{"compound": "CdSnPAs", "space_group": "R3m", "method": "PET-OMat-S (machine-learned potential)", "formation energy from the elements [eV atom⁻¹]": -0.02}